compound; case; functional; remark; result
gas-phase abstraction WH2Cp2 + Cl → WHCp2 + HCl; -; transition-state theory with Eckart tunneling on PW6B95-D3(BJ)//ωB97X-D3(BJ); "not checked against measurements; in ωB97M-V at 300 °C it's limited by collisions, so only an upper bound; overstated, as the saddle lies below the reactants; strong spin-orbit coupling is left out"; "common logarithm of the high-pressure limiting rate coefficient in cm³ molecule⁻¹ s⁻¹ at 100 °C -9.4; common logarithm of the high-pressure limiting rate coefficient in cm³ molecule⁻¹ s⁻¹ at 200 °C -9.4; common logarithm of the high-pressure limiting rate coefficient in cm³ molecule⁻¹ s⁻¹ at 300 °C -9.3; common logarithm of the high-pressure limiting rate coefficient in cm³ molecule⁻¹ s⁻¹ at 400 °C -9.3"
the gas-phase ligand exchange TaI5 + SiH2Cl2 → TaHI4 + SiHCl2I; -; transition-state theory with Eckart tunneling on PBE0-D3(BJ)//ωB97X-D3(BJ); not checked against measurements; "common logarithm of the high-pressure limiting rate coefficient in cm³ molecule⁻¹ s⁻¹ at 100 °C -23.0; common logarithm of the high-pressure limiting rate coefficient in cm³ molecule⁻¹ s⁻¹ at 200 °C -21.4; common logarithm of the high-pressure limiting rate coefficient in cm³ molecule⁻¹ s⁻¹ at 300 °C -20.4; common logarithm of the high-pressure limiting rate coefficient in cm³ molecule⁻¹ s⁻¹ at 400 °C -19.6"
Ir(CH₂CHCH₂)(CO)₃ + Si₂H₆ → IrH(CO)₃ + CH₂CHCH₂SiH₂SiH₃ (gas-phase ligand exchange); -; transition-state theory with Eckart tunneling on ωB97M-V//ωB97X-D3(BJ); "not checked against measurements; part of the path wasn't followed, so the barrier may be higher; one step's saddle wasn't found in DFT"; "common logarithm of the high-pressure limiting rate coefficient in cm³ molecule⁻¹ s⁻¹ at 100 °C -27.3; common logarithm of the high-pressure limiting rate coefficient in cm³ molecule⁻¹ s⁻¹ at 200 °C -24.6; common logarithm of the high-pressure limiting rate coefficient in cm³ molecule⁻¹ s⁻¹ at 300 °C -22.8; common logarithm of the high-pressure limiting rate coefficient in cm³ molecule⁻¹ s⁻¹ at 400 °C -21.6"
PtCl₂(CO)₂ + SiH₂Cl₂ → Pt(SiH₂Cl)Cl₃(CO)₂ (gas phase, oxidative addition); -; transition-state theory with Eckart tunneling on r2SCAN-D4//ωB97X-D3(BJ); "the same calculation in ωB97M-V missed its lab check on rates; part of the path wasn't followed, so the barrier may be higher; may be far slower at low pressure"; "common logarithm of the high-pressure limiting rate coefficient in cm³ molecule⁻¹ s⁻¹ at 100 °C -40.2; common logarithm of the high-pressure limiting rate coefficient in cm³ molecule⁻¹ s⁻¹ at 200 °C -34.9; common logarithm of the high-pressure limiting rate coefficient in cm³ molecule⁻¹ s⁻¹ at 300 °C -31.4; common logarithm of the high-pressure limiting rate coefficient in cm³ molecule⁻¹ s⁻¹ at 400 °C -28.9"
TiF₄ + AlH₃ → TiHF₃ + AlH₂F (gas-phase ligand exchange); -; transition-state theory with Eckart tunneling on ωB97M-V//ωB97X-D3(BJ); "not checked against measurements; in ωB97M-V at 300 °C it's limited by collisions, so only an upper bound; overstated, as the saddle lies below the reactants"; "common logarithm of the high-pressure limiting rate coefficient in cm³ molecule⁻¹ s⁻¹ at 100 °C -9.4; common logarithm of the high-pressure limiting rate coefficient in cm³ molecule⁻¹ s⁻¹ at 200 °C -9.3; common logarithm of the high-pressure limiting rate coefficient in cm³ molecule⁻¹ s⁻¹ at 300 °C -9.3; common logarithm of the high-pressure limiting rate coefficient in cm³ molecule⁻¹ s⁻¹ at 400 °C -9.4"
RhH(acac)(OH) formation from Rh(acac) and H₂O via gas-phase oxidative addition; acac: acetylacetonate; transition-state theory with Eckart tunneling on ωB97M-V//ωB97X-D3(BJ); "this method missed its lab check on rates; a ground state's spin is unsure; needs a change of spin, so may be far slower; may be far slower at low pressure"; "log10 k (k in cm³ molecule⁻¹ s⁻¹, 100 °C, singlet path, high-pressure limit) -15.6; log10 k (k in cm³ molecule⁻¹ s⁻¹, 200 °C, singlet path, high-pressure limit) -15.3; log10 k (k in cm³ molecule⁻¹ s⁻¹, 300 °C, singlet path, high-pressure limit) -15.1; log10 k (k in cm³ molecule⁻¹ s⁻¹, 400 °C, singlet path, high-pressure limit) -14.9"
gas-phase formation of Sc(SiH₃)Br₂ and SiH₃Br from ScBr₃ and Si₂H₆ by silylation; -; transition-state theory with Eckart tunneling on PBE0-D3(BJ)//ωB97X-D3(BJ); not checked against measurements; "common logarithm of the high-pressure limiting rate coefficient in cm³ molecule⁻¹ s⁻¹ at 100 °C -27.7; common logarithm of the high-pressure limiting rate coefficient in cm³ molecule⁻¹ s⁻¹ at 200 °C -24.0; common logarithm of the high-pressure limiting rate coefficient in cm³ molecule⁻¹ s⁻¹ at 300 °C -22.1; common logarithm of the high-pressure limiting rate coefficient in cm³ molecule⁻¹ s⁻¹ at 400 °C -20.9"
Ti(CH₃)Cl₃ + BH₃ → TiHCl₃ + BH₂CH₃ (gas-phase ligand exchange); -; transition-state theory with Eckart tunneling on PBE0-D3(BJ)//ωB97X-D3(BJ); "not checked against measurements; part of the path wasn't followed, so the barrier may be higher; overstated, as the saddle lies below the reactants; the pair may be trapped as a complex"; "common logarithm of the high-pressure limiting rate coefficient in cm³ molecule⁻¹ s⁻¹ at 100 °C -13.2; common logarithm of the high-pressure limiting rate coefficient in cm³ molecule⁻¹ s⁻¹ at 200 °C -13.0; common logarithm of the high-pressure limiting rate coefficient in cm³ molecule⁻¹ s⁻¹ at 300 °C -12.9; common logarithm of the high-pressure limiting rate coefficient in cm³ molecule⁻¹ s⁻¹ at 400 °C -12.8"
gas-phase oxidative addition MoCp2 + CH4 → MoH(CH3)Cp2; -; transition-state theory with Eckart tunneling on PBE0-D3(BJ)//ωB97X-D3(BJ); "the same calculation in ωB97M-V missed its lab check on rates; needs a change of spin, so may be far slower; may be far slower at low pressure"; "log10 k (k in cm³ molecule⁻¹ s⁻¹, 100 °C, singlet path, high-pressure limit) -22.3; log10 k (k in cm³ molecule⁻¹ s⁻¹, 200 °C, singlet path, high-pressure limit) -20.6; log10 k (k in cm³ molecule⁻¹ s⁻¹, 300 °C, singlet path, high-pressure limit) -19.4; log10 k (k in cm³ molecule⁻¹ s⁻¹, 400 °C, singlet path, high-pressure limit) -18.5"
gas-phase reaction Al(CH3CH(CH3)O)(CH3)2 + Si(NH2)(OSiH3)3 → Al(CH3)2(NH2) + Si(OSiH3)3(OCH(CH3)2); "second reactant: a molecular model of an amino group on oxide; surface modeled: silicon oxynitride"; transition-state theory with Eckart tunneling on PW6B95-D3(BJ)//ωB97X-D3(BJ); "not checked against measurements; overstated, as the saddle lies below the reactants"; "common logarithm of the high-pressure limiting rate coefficient in cm³ molecule⁻¹ s⁻¹ at 100 °C -10.2; common logarithm of the high-pressure limiting rate coefficient in cm³ molecule⁻¹ s⁻¹ at 200 °C -10.3; common logarithm of the high-pressure limiting rate coefficient in cm³ molecule⁻¹ s⁻¹ at 300 °C -10.9; common logarithm of the high-pressure limiting rate coefficient in cm³ molecule⁻¹ s⁻¹ at 400 °C -11.9"
the gas-phase abstraction Ni(EtCp)2 + OH → Ni(cyclo[C(CHCH3)CHCHCHCH])(EtCp) + H2O; -; transition-state theory with Eckart tunneling on r2SCAN-D4//ωB97X-D3(BJ); "not checked against measurements; overstated, as the saddle lies below the reactants"; "common logarithm of the high-pressure limiting rate coefficient in cm³ molecule⁻¹ s⁻¹ at 100 °C -9.3; common logarithm of the high-pressure limiting rate coefficient in cm³ molecule⁻¹ s⁻¹ at 200 °C -9.2; common logarithm of the high-pressure limiting rate coefficient in cm³ molecule⁻¹ s⁻¹ at 300 °C -9.2; common logarithm of the high-pressure limiting rate coefficient in cm³ molecule⁻¹ s⁻¹ at 400 °C -9.2"
the gas-phase reaction CH3C(O)OH + cyclo[OSiH2OSiH2] → CH3C(O)OSiH2OSiH2OH; "second reactant: a molecular model of a siloxane ring of two Si; surface modeled: silica"; transition-state theory with Eckart tunneling on CCSD(T)//ωB97X-D3(BJ); "not checked against measurements; overstated, as the saddle lies below the reactants"; "common logarithm of the high-pressure limiting rate coefficient in cm³ molecule⁻¹ s⁻¹ at 100 °C -11.6; common logarithm of the high-pressure limiting rate coefficient in cm³ molecule⁻¹ s⁻¹ at 200 °C -12.2; common logarithm of the high-pressure limiting rate coefficient in cm³ molecule⁻¹ s⁻¹ at 300 °C -12.6; common logarithm of the high-pressure limiting rate coefficient in cm³ molecule⁻¹ s⁻¹ at 400 °C -12.9"
addition reaction MoOF₄ + BH₃ → MoH(BH₂O)F₄ in the gas phase; -; transition-state theory with Eckart tunneling on PBE0-D3(BJ)//ωB97X-D3(BJ); "not checked against measurements; may be far slower at low pressure"; "common logarithm of the high-pressure limiting rate coefficient in cm³ molecule⁻¹ s⁻¹ at 100 °C -16.0; common logarithm of the high-pressure limiting rate coefficient in cm³ molecule⁻¹ s⁻¹ at 200 °C -15.3; common logarithm of the high-pressure limiting rate coefficient in cm³ molecule⁻¹ s⁻¹ at 300 °C -14.9; common logarithm of the high-pressure limiting rate coefficient in cm³ molecule⁻¹ s⁻¹ at 400 °C -14.5"
NbCl₅ + Si₂H₆ → NbHCl₄ + SiH₃SiH₂Cl (gas-phase ligand exchange); -; transition-state theory with Eckart tunneling on CCSD(T)//ωB97X-D3(BJ); "not checked against measurements; its basis overbinds saddles with such heavy atoms, so the barrier is probably too low"; "common logarithm of the high-pressure limiting rate coefficient in cm³ molecule⁻¹ s⁻¹ at 100 °C -24.6; common logarithm of the high-pressure limiting rate coefficient in cm³ molecule⁻¹ s⁻¹ at 200 °C -22.4; common logarithm of the high-pressure limiting rate coefficient in cm³ molecule⁻¹ s⁻¹ at 300 °C -21.0; common logarithm of the high-pressure limiting rate coefficient in cm³ molecule⁻¹ s⁻¹ at 400 °C -19.9"
homogeneous gas reaction Zn(CH₃)₂ + CH₃ → Zn(CH₂)(CH₃) + CH₄ (abstraction route); -; transition-state theory with Eckart tunneling on CCSD(T)//ωB97X-D3(BJ); "this method's rates of abstraction were about tenfold off measurements; its basis overbinds saddles with such heavy atoms, so the barrier is probably too low"; "common logarithm of the high-pressure limiting rate coefficient in cm³ molecule⁻¹ s⁻¹ at 100 °C -18.8; common logarithm of the high-pressure limiting rate coefficient in cm³ molecule⁻¹ s⁻¹ at 200 °C -17.6; common logarithm of the high-pressure limiting rate coefficient in cm³ molecule⁻¹ s⁻¹ at 300 °C -16.7; common logarithm of the high-pressure limiting rate coefficient in cm³ molecule⁻¹ s⁻¹ at 400 °C -16.0"
protonolysis channel of the gas-phase WF₆ + (CH₃)₂NNH₂ reaction leading to W(CH₃N(CH₃)NH)F₅ + HF; -; transition-state theory with Eckart tunneling on PBE0-D3(BJ)//ωB97X-D3(BJ); the same calculation in ωB97M-V missed its lab check on rates; "common logarithm of the high-pressure limiting rate coefficient in cm³ molecule⁻¹ s⁻¹ at 100 °C -24.3; common logarithm of the high-pressure limiting rate coefficient in cm³ molecule⁻¹ s⁻¹ at 200 °C -22.5; common logarithm of the high-pressure limiting rate coefficient in cm³ molecule⁻¹ s⁻¹ at 300 °C -21.2; common logarithm of the high-pressure limiting rate coefficient in cm³ molecule⁻¹ s⁻¹ at 400 °C -20.3"
addition reaction MoO₂I₂ + SiH₄ → MoO(SiH₃)(OH)I₂ in the gas phase; -; transition-state theory with Eckart tunneling on CCSD(T)//ωB97X-D3(BJ); "not checked against measurements; may be far slower at low pressure; its basis overbinds saddles with such heavy atoms, so the barrier is probably too low"; "common logarithm of the high-pressure limiting rate coefficient in cm³ molecule⁻¹ s⁻¹ at 100 °C -37.1; common logarithm of the high-pressure limiting rate coefficient in cm³ molecule⁻¹ s⁻¹ at 200 °C -32.2; common logarithm of the high-pressure limiting rate coefficient in cm³ molecule⁻¹ s⁻¹ at 300 °C -28.9; common logarithm of the high-pressure limiting rate coefficient in cm³ molecule⁻¹ s⁻¹ at 400 °C -26.5"
gas-phase formation of Mo(SiCl₃)Cl₄ and HCl from MoCl₅ and SiHCl₃ by silylation; -; transition-state theory with Eckart tunneling on PW6B95-D3(BJ)//ωB97X-D3(BJ); not checked against measurements; "common logarithm of the high-pressure limiting rate coefficient in cm³ molecule⁻¹ s⁻¹ at 100 °C -29.6; common logarithm of the high-pressure limiting rate coefficient in cm³ molecule⁻¹ s⁻¹ at 200 °C -26.7; common logarithm of the high-pressure limiting rate coefficient in cm³ molecule⁻¹ s⁻¹ at 300 °C -24.7; common logarithm of the high-pressure limiting rate coefficient in cm³ molecule⁻¹ s⁻¹ at 400 °C -23.3"
gas-phase abstraction Ru(PhEt)(chd) + H → Ru(cyclo[C(CHCH3)CHCHCHCHCH])(chd) + H2; PhEt: ethylbenzene, chd: 1,3-cyclohexadiene; transition-state theory with Eckart tunneling on ωB97M-V//ωB97X-D3(BJ); not checked against measurements; "common logarithm of the high-pressure limiting rate coefficient in cm³ molecule⁻¹ s⁻¹ at 100 °C -14.6; common logarithm of the high-pressure limiting rate coefficient in cm³ molecule⁻¹ s⁻¹ at 200 °C -13.9; common logarithm of the high-pressure limiting rate coefficient in cm³ molecule⁻¹ s⁻¹ at 300 °C -13.4; common logarithm of the high-pressure limiting rate coefficient in cm³ molecule⁻¹ s⁻¹ at 400 °C -13.0"
gas-phase reaction Hf(CH3O)3Cp + cyclo[NHSiH2NHSiH2] → Hf(cyclo[NSiH2NHSiH2])(CH3O)3 + CpH; "second reactant: a molecular model of a silazane ring of two Si; surface modeled: silicon nitride"; transition-state theory with Eckart tunneling on ωB97M-V//ωB97X-D3(BJ); "not checked against measurements; a structure keeps a stray imaginary mode"; "common logarithm of the high-pressure limiting rate coefficient in cm³ molecule⁻¹ s⁻¹ at 100 °C -29.2; common logarithm of the high-pressure limiting rate coefficient in cm³ molecule⁻¹ s⁻¹ at 200 °C -26.4; common logarithm of the high-pressure limiting rate coefficient in cm³ molecule⁻¹ s⁻¹ at 300 °C -24.5; common logarithm of the high-pressure limiting rate coefficient in cm³ molecule⁻¹ s⁻¹ at 400 °C -23.1"
the gas-phase oxygen transfer WO2Cl2 + CO → WOCl2 + CO2; -; transition-state theory with Eckart tunneling on CCSD(T)//ωB97X-D3(BJ); "the same calculation in ωB97M-V missed its lab check on rates; needs a change of spin, so may be far slower; strong spin-orbit coupling is left out; its basis overbinds saddles with such heavy atoms, so the barrier is probably too low"; "log10 k (k in cm³ molecule⁻¹ s⁻¹, 100 °C, singlet path, high-pressure limit) -31.4; log10 k (k in cm³ molecule⁻¹ s⁻¹, 200 °C, singlet path, high-pressure limit) -27.3; log10 k (k in cm³ molecule⁻¹ s⁻¹, 300 °C, singlet path, high-pressure limit) -24.8; log10 k (k in cm³ molecule⁻¹ s⁻¹, 400 °C, singlet path, high-pressure limit) -23.1"
gas-phase reaction MoO2Cl2 + C6H5OH → MoO2(OC6H5)Cl + HCl; "second reactant: a molecular model of a phenolic hydroxyl; surface modeled: an oxidised carbon mask, or a resist"; transition-state theory with Eckart tunneling on PW6B95-D3(BJ)//ωB97X-D3(BJ); not checked against measurements; "common logarithm of the high-pressure limiting rate coefficient in cm³ molecule⁻¹ s⁻¹ at 100 °C -21.6; common logarithm of the high-pressure limiting rate coefficient in cm³ molecule⁻¹ s⁻¹ at 200 °C -20.3; common logarithm of the high-pressure limiting rate coefficient in cm³ molecule⁻¹ s⁻¹ at 300 °C -19.5; common logarithm of the high-pressure limiting rate coefficient in cm³ molecule⁻¹ s⁻¹ at 400 °C -18.8"
gas-phase reaction WF6 + SiH(NH2)3 → WHF5 + SiF(NH2)3; "second reactant: a molecular model of a hydride on nitride; surface modeled: silicon nitride"; transition-state theory with Eckart tunneling on ωB97M-V//ωB97X-D3(BJ); "not checked against measurements; part of the path wasn't followed, so the barrier may be higher"; "common logarithm of the high-pressure limiting rate coefficient in cm³ molecule⁻¹ s⁻¹ at 100 °C -22.2; common logarithm of the high-pressure limiting rate coefficient in cm³ molecule⁻¹ s⁻¹ at 200 °C -20.6; common logarithm of the high-pressure limiting rate coefficient in cm³ molecule⁻¹ s⁻¹ at 300 °C -19.6; common logarithm of the high-pressure limiting rate coefficient in cm³ molecule⁻¹ s⁻¹ at 400 °C -18.9"
the gas-phase oxidative addition Ru(C6H6) + H2O → RuH(C6H6)(OH); -; transition-state theory with Eckart tunneling on CCSD(T)//ωB97X-D3(BJ) (ωB97X-V for some structures); "the same calculation in ωB97M-V missed its lab check on rates; needs a change of spin, so may be far slower; may be far slower at low pressure; its basis overbinds saddles with such heavy atoms, so the barrier is probably too low"; "log10 k (k in cm³ molecule⁻¹ s⁻¹, 100 °C, singlet path, high-pressure limit) -14.8; log10 k (k in cm³ molecule⁻¹ s⁻¹, 200 °C, singlet path, high-pressure limit) -14.5; log10 k (k in cm³ molecule⁻¹ s⁻¹, 300 °C, singlet path, high-pressure limit) -14.2; log10 k (k in cm³ molecule⁻¹ s⁻¹, 400 °C, singlet path, high-pressure limit) -14.0"
reaction of GeH₄ with HCl to form GeH₃Cl and H₂ in the gas phase; -; transition-state theory with Eckart tunneling on PBE0-D3(BJ)//ωB97X-D3(BJ); the same calculation in ωB97M-V missed its lab check on rates; "common logarithm of the high-pressure limiting rate coefficient in cm³ molecule⁻¹ s⁻¹ at 100 °C -33.4; common logarithm of the high-pressure limiting rate coefficient in cm³ molecule⁻¹ s⁻¹ at 200 °C -28.8; common logarithm of the high-pressure limiting rate coefficient in cm³ molecule⁻¹ s⁻¹ at 300 °C -25.8; common logarithm of the high-pressure limiting rate coefficient in cm³ molecule⁻¹ s⁻¹ at 400 °C -23.6"
the gas-phase silylation AlF3 + SiHCl3 → Al(SiCl3)F2 + HF; -; transition-state theory with Eckart tunneling on r2SCAN-D4//ωB97X-D3(BJ); not checked against measurements; "common logarithm of the high-pressure limiting rate coefficient in cm³ molecule⁻¹ s⁻¹ at 100 °C -35.6; common logarithm of the high-pressure limiting rate coefficient in cm³ molecule⁻¹ s⁻¹ at 200 °C -31.0; common logarithm of the high-pressure limiting rate coefficient in cm³ molecule⁻¹ s⁻¹ at 300 °C -28.0; common logarithm of the high-pressure limiting rate coefficient in cm³ molecule⁻¹ s⁻¹ at 400 °C -25.9"
gas-phase reaction HfCp2Cl2 + SiH3OH → Hf(OSiH3)Cp2Cl + HCl; "second reactant: a molecular model of a lone silanol, in its smallest model; surface modeled: silica"; transition-state theory with Eckart tunneling on PW6B95-D3(BJ)//ωB97X-D3(BJ); not checked against measurements; "common logarithm of the high-pressure limiting rate coefficient in cm³ molecule⁻¹ s⁻¹ at 100 °C -16.3; common logarithm of the high-pressure limiting rate coefficient in cm³ molecule⁻¹ s⁻¹ at 200 °C -16.1; common logarithm of the high-pressure limiting rate coefficient in cm³ molecule⁻¹ s⁻¹ at 300 °C -15.9; common logarithm of the high-pressure limiting rate coefficient in cm³ molecule⁻¹ s⁻¹ at 400 °C -15.7"
gas-phase oxidative addition MoCp2 + H2 → MoH2Cp2; -; transition-state theory with Eckart tunneling on ωB97M-V//ωB97X-D3(BJ); "this method missed its lab check on rates; needs a change of spin, so may be far slower; may be far slower at low pressure; a path in another spin may be far faster"; "log10 of the triplet-channel high-pressure limiting rate coefficient in cm³ molecule⁻¹ s⁻¹ at 100 °C -23.1; log10 of the triplet-channel high-pressure limiting rate coefficient in cm³ molecule⁻¹ s⁻¹ at 200 °C -20.6; log10 of the triplet-channel high-pressure limiting rate coefficient in cm³ molecule⁻¹ s⁻¹ at 300 °C -18.9; log10 of the triplet-channel high-pressure limiting rate coefficient in cm³ molecule⁻¹ s⁻¹ at 400 °C -17.6"
gas-phase reaction Al(CH3)3 + Si(OCH3)(OSiH3)3 → Al(CH3O)(CH3)2 + Si(CH3)(OSiH3)3; "second reactant: a molecular model of a methoxy group; surface modeled: silica"; transition-state theory with Eckart tunneling on PW6B95-D3(BJ)//ωB97X-D3(BJ); not checked against measurements; "common logarithm of the high-pressure limiting rate coefficient in cm³ molecule⁻¹ s⁻¹ at 100 °C -19.9; common logarithm of the high-pressure limiting rate coefficient in cm³ molecule⁻¹ s⁻¹ at 200 °C -19.2; common logarithm of the high-pressure limiting rate coefficient in cm³ molecule⁻¹ s⁻¹ at 300 °C -18.8; common logarithm of the high-pressure limiting rate coefficient in cm³ molecule⁻¹ s⁻¹ at 400 °C -18.4"
Rh(CH₂CHCH₂)(CO)₂ + BH₃ → RhH(CO)₂ + BH₂CH₂CHCH₂ (gas-phase ligand exchange); -; transition-state theory with Eckart tunneling on PW6B95-D3(BJ)//ωB97X-D3(BJ); "not checked against measurements; in ωB97M-V at 300 °C it's limited by the products' separation, so only an upper bound; overstated, as the saddle lies below the reactants"; "common logarithm of the high-pressure limiting rate coefficient in cm³ molecule⁻¹ s⁻¹ at 100 °C -19.3; common logarithm of the high-pressure limiting rate coefficient in cm³ molecule⁻¹ s⁻¹ at 200 °C -16.6; common logarithm of the high-pressure limiting rate coefficient in cm³ molecule⁻¹ s⁻¹ at 300 °C -14.8; common logarithm of the high-pressure limiting rate coefficient in cm³ molecule⁻¹ s⁻¹ at 400 °C -13.6"
gas-phase ligand exchange Ru(CH3)Cp(CO)2 + AlH3 → RuH(CH3)(CO)2 + AlH2Cp; -; transition-state theory with Eckart tunneling on PBE0-D3(BJ)//ωB97X-D3(BJ); "not checked against measurements; in ωB97M-V at 300 °C it's limited by the products' separation, so only an upper bound"; "common logarithm of the high-pressure limiting rate coefficient in cm³ molecule⁻¹ s⁻¹ at 100 °C -25.0; common logarithm of the high-pressure limiting rate coefficient in cm³ molecule⁻¹ s⁻¹ at 200 °C -21.0; common logarithm of the high-pressure limiting rate coefficient in cm³ molecule⁻¹ s⁻¹ at 300 °C -18.4; common logarithm of the high-pressure limiting rate coefficient in cm³ molecule⁻¹ s⁻¹ at 400 °C -17.1"
the gas-phase addition MoO2F2 + BCl3 → MoO(BCl2O)ClF2; -; transition-state theory with Eckart tunneling on PW6B95-D3(BJ)//ωB97X-D3(BJ); "not checked against measurements; a lower saddle may exist; may be far slower at low pressure"; "common logarithm of the high-pressure limiting rate coefficient in cm³ molecule⁻¹ s⁻¹ at 100 °C -16.7; common logarithm of the high-pressure limiting rate coefficient in cm³ molecule⁻¹ s⁻¹ at 200 °C -16.2; common logarithm of the high-pressure limiting rate coefficient in cm³ molecule⁻¹ s⁻¹ at 300 °C -15.9; common logarithm of the high-pressure limiting rate coefficient in cm³ molecule⁻¹ s⁻¹ at 400 °C -15.6"